Calculated properties

At the r2SCAN with independent particles and HSE06's gap, at 589 nm level, LiMg2Be8AlN8 (space group C2/m) (gap: HSE06, wavelength: 589, thickness: 500) shows a real part of the refractive index at 589 nm (provided the direct gap exceeds the photon energy) of 2.08 and a refractive-index anisotropy Δn at 589 nm (when below the direct energy gap) of 0.088.
According to r2SCAN with independent particles and G0W0's gap, at 589 nm, Ta2O3Cl3 (space group P4/mmm) (gap: G0W0, wavelength: 589, thickness: 500) has a real part of the refractive index at 589 nm (provided the direct gap exceeds the photon energy) of 1.78 and a refractive-index anisotropy Δn at 589 nm (when below the direct energy gap) of 0.022.
According to r2SCAN with independent particles and HSE06's gap, at 589 nm, tetragonal RbTeO₃ (space group I4mm, no. 107) (gap: HSE06, wavelength: 589, thickness: 500) has a real part of the refractive index at 589 nm (provided the direct gap exceeds the photon energy) of 2.54 and a refractive-index anisotropy Δn at 589 nm (when below the direct energy gap) of 0.902.
At the r2SCAN with independent particles and G0W0's gap, at 589 nm level, triclinic magnesium titanium oxide Mg₂Ti₃O₈ (space group P-1, no. 2) (gap: G0W0, wavelength: 589, thickness: 500) shows a real part of the refractive index at 589 nm (provided the direct gap exceeds the photon energy) of 2.08 and a refractive-index anisotropy Δn at 589 nm (when below the direct energy gap) of 0.217.
At the r2SCAN with independent particles and G0W0's gap, at 589 nm level, orthorhombic magnesium niobium oxide Mg₆NbO₈ (space group Cmme, no. 67) (gap: G0W0, wavelength: 589, thickness: 500) shows a real part of the refractive index at 589 nm (provided the direct gap exceeds the photon energy) of 1.92 and a refractive-index anisotropy Δn at 589 nm (when below the direct energy gap) of 0.335.
At the r2SCAN with independent particles and HSE06's gap, at 589 nm level, rhombohedral cadmium titanium niobium oxide Cd₂TiNbO₆ (space group R-3, no. 148) (gap: HSE06, wavelength: 589, thickness: 500) shows a real part of the refractive index at 589 nm (provided the direct gap exceeds the photon energy) of 2.32 and a refractive-index anisotropy Δn at 589 nm (when below the direct energy gap) of 0.070.
At the r2SCAN with independent particles and HSE06's gap, at 589 nm level, TiO2 (space group Pbcn) (gap: HSE06, wavelength: 589, thickness: 500) shows a real part of the refractive index at 589 nm (provided the direct gap exceeds the photon energy) of 2.54 and a refractive-index anisotropy Δn at 589 nm (when below the direct energy gap) of 0.111.
At the r2SCAN with independent particles and HSE06's gap, at 589 nm level, orthorhombic hafnium oxide HfO₂ (space group Pnma, no. 62) (gap: HSE06, wavelength: 589, thickness: 500) shows a real part of the refractive index at 589 nm (provided the direct gap exceeds the photon energy) of 1.95 and a refractive-index anisotropy Δn at 589 nm (when below the direct energy gap) of 0.171.